Simulation summary

vapor-phase conversion of TaHCl4 and AlH3 into TaH2Cl3 and AlH2Cl by exchange of ligands by collision-limit rate theory on PBE0-D3(BJ)//ωB97X-D3(BJ) (remark: not checked against measurements; no saddle was found, and the real rate may be far lower; one step's saddle wasn't found in DFT; the pair may be trapped as a complex) → log10 k_∞ at 100 °C (upper limit, k_∞ in cm³ molecule⁻¹ s⁻¹) -9.4, log10 k_∞ at 200 °C (upper limit, k_∞ in cm³ molecule⁻¹ s⁻¹) -9.3, log10 k_∞ at 300 °C (upper limit, k_∞ in cm³ molecule⁻¹ s⁻¹) -9.3, log10 k_∞ at 400 °C (upper limit, k_∞ in cm³ molecule⁻¹ s⁻¹) -9.3